Simulation summary

We ran DFT (PBEsol) on a P_S center (3-fold site) in LaCr6S8 (space group R-3, no. 148) (site fraction 1/16) and found that its energy of substitution is 1.67 eV. We ran optB88-vdW on Ga3Al4As7 (space group Cm, no. 8) and found that its calculated largest gap near E_F is 1.312 eV and its calculated energy of the lowest unoccupied state relative to the highest occupied state is 1.312 eV. We ran hybrid DFT (HSE06) on MoFeGa (space group P-62m, no. 189) and found that its density of states within about 0.4 eV of the Fermi energy is 0.345 states/eV per atom. When Ca6Mg3Cu10Au2Ga9 (space group P2, no. 3) (well-separated dopants) is calculated with DFT (PBEsol), the density of states within about 0.4 eV of the Fermi energy is 0.454 states/eV per atom. When a (10-10)-oriented surface of CePd2In (space group P63/mmc, no. 194) (4.0 Å thick film) is calculated with HSE12s, the density of states within about 0.2 eV of the Fermi energy is 0.593 states/eV per atom, the spin polarisation near the Fermi level is 4.29 % and the maximum local spin moment is 0.979 μB. We ran DFT (PBEsol) on Fe3Pt6MnNi2 (space group C2/m, no. 12) (remark: not the ground state) and found that its density of states within about 0.4 eV of the Fermi energy is 0.989 states/eV per atom, its spin polarisation near the Fermi level is -35.67 %, its G_H is 100.1 GPa, its Young's modulus E in the Hill approximation is 261.7 GPa, its ω_max(Γ) of the simulation cell is 259.5 cm⁻¹ and its maximum local spin moment is 3.288 μB. We ran EAM (force field) on Pt2Ag3 (space group I4/mmm, no. 139) and found that its softest optical mode frequency at q = 0 (negative if unstable) is 55.62 cm⁻¹. We ran PET-OMat-S (machine-learned potential) on a C_N center (next to 1 Hf, 1 Ti and 4 Zr) in Hf2ZrTiN4 (space group P4mm, no. 99) (site fraction 1/16) and found that its energy of substitution is 1.50 eV. We ran HSE06+D3(BJ) on a Sb_Se center in 2Ha-TaSe2 (site fraction 1/16) (remark: doubtful: the cells may differ in a second way, such as a distortion that only some of them made, so their differences needn't come from the stated change) and found that its energy of substitution is 2.11 eV. When a (100)-oriented surface of ErMn2Ge2 (space group I4/mmm, no. 139) (3.9 Å thick film) is calculated with DFT (r2SCAN), the density of states within about 0.2 eV of the Fermi energy is 0.804 states/eV per atom, the spin polarisation near the Fermi level is -52.44 % and the maximum local spin moment is 3.872 μB. We ran DFT (PBEsol) on a Te_Se center (site 1 of 2) in a sheet of Ge4SSe3 (dopant: Te, 16.7%) and found that its separation of the outermost nuclei along the surface normal is 2.928 angstrom, its average bond length at the dopant site (5 nearest neighbors) is 2.888 angstrom and its areal strain based on area per atom is 1.531 %. We ran DFT (r2SCAN) on the (101) surface of CuGa2Te4 (space group I-42m) (5.2 Å film) and found that its ⟨d_NN⟩ is 2.529 angstrom, its slab thickness between the outermost nuclei is 4.187 angstrom and its minimum interatomic distance is 2.494 angstrom. When a Rb_Ba center in Ba2ZnSi2O7 (space group C2/c, no. 15) (dopant: Rb, 25%) is calculated with DFT (r2SCAN), the total spin moment per cell is 1 μB and the maximum local spin moment is 0.160 μB. We ran HSE06+D3(BJ) on a freestanding sheet of AgS2 (space group Fmmm, no. 69) (1 monolayer) and found that its calculated E_g (direct) is 1.472 eV. When CrTi2NbN4 (space group P2/m) is calculated with r²SCAN-L, the density of states within about 0.4 eV of the Fermi energy is 0.518 states/eV per atom, the spin polarisation near the Fermi level is 10.59 % and the maximum local spin moment is 2.321 μB. When a (110)-oriented surface of Y2V2O7 (space group C2/m, no. 12) (10.7 Å thick film) is calculated with r²SCAN+D3(BJ), the IP is 3.25 eV. When a (010)-oriented surface of In2Ga3PAs4 (space group Imm2, no. 44) (10.2 Å thick film) is calculated with DFT (PBEsol), the IP is 4.94 eV. When SrFe2NAs (space group Cmcm, no. 63) is calculated with DFT (PBEsol), the Debye temperature (elastic) is 481.4 K. When the (001) surface of ErVO4 (space group I41/a) (11.0 Å film) is calculated with DFT (PBEsol), the ⟨d_NN⟩ is 1.809 angstrom, the slab thickness between the outermost nuclei is 10.05 angstrom and the minimum interatomic distance is 1.689 angstrom. When a (100)-oriented surface of Sr2CuO2ClI (space group I4mm, no. 107) (7.9 Å thick film) is calculated with DFT (r2SCAN), the ⟨d_NN⟩ is 2.345 angstrom, the slab thickness between the outermost nuclei is 7.850 angstrom and the minimum interatomic distance is 1.871 angstrom. We ran PBEsol+DMFT on Ti3MnO8 (space group Cm, no. 8) and found that its largest long-lived d-shell local moment in the paramagnetic state is 2.896 μB and its maximum equal-time d-shell moment is 3.106 μB. We ran rev-vdW-DF2 on a freestanding sheet of ZrSnS4 (space group Pmn21, no. 31) (2L) and found that its cleavage energy E_cl is 0.30 J/m^2. We ran hybrid DFT (HSE06) on the (001) surface of La2NiS (space group Cmcm) (6.2 Å film) and found that its calculated bandgap energy is 0.00 eV. When FeRu3CoNi2 (space group Amm2) is calculated with PET-OMat-S (machine-learned potential), the average volume per atom is 12.1 Å3/atom. We ran DFT (PBEsol) on Ga substituting for Ru in RuB2 (space group Pmmn) (1 in 8) and found that its energy of substitution is 3.36 eV. We ran hybrid DFT (HSE06) on AgCd2AlTe4 (space group I-42m, no. 121) and found that its average volume per atom is 33.0 Å3/atom. We ran DFT (LDA) on a Sb_S center (next to 1 Cu and 3 Ti) in Cu2Ti3CrS8 (space group R-3m, no. 166) (site fraction 1/16) (remark: not the ground state) and found that its density of states within about 0.4 eV of the Fermi energy is 0.440 states/eV per atom and its maximum local spin moment is 2.916 μB. When a Ca_Ba center (9-fold site) in Ba5V5O14 (space group P-3m1, no. 164) (site fraction 1/5) is calculated with DFT (r2SCAN), the density of states within about 0.4 eV of the Fermi energy is 0.258 states/eV per atom, the spin polarisation near the Fermi level is 93.21 %, the total spin moment per cell is 7 μB and the maximum local spin moment is 1.874 μB. When a Mg_Zn center in YSc2Zn (space group P4/mmm, no. 123) (site fraction 1/8) is calculated with DFT (r2SCAN), the cell parameter a is 3.372 angstrom, the c is 8.480 angstrom, the average bond length at the dopant site (8 nearest neighbors) is 2.997 angstrom and the relative change in volume per atom is 1.144 %. When Ga3Al2PSb4 (space group R3m, no. 160) is calculated with r²SCAN+SOC, the density of states within about 0.2 eV of the Fermi energy is 0.022 states/eV per atom. We ran MACE-MPA-0 (machine-learned potential) on La4AlGa3O12 (space group P-1, no. 2) and found that its bulk modulus is 168 GPa. When a (010)-oriented surface of SrCa5O6 (space group C2/m, no. 12) (5.1 Å thick film) is calculated with hybrid DFT (HSE06), the calculated E_g (direct) is 2.384 eV.